Simulation summary

Formula  Space group  System  Method  Density of states within about 0.4 eV of the Fermi energy [states/eV per atom]
La1 Mg1 Ni2 P2  P-3m1  Zn_Mg, 1 out of 4  r2SCAN  0.442
Al11 Ru1 Y1  P-1  neutral V_Al (next to 9 Al, 1 Ru and 2 Y), 26-atom simulation cell  PBEsol  0.403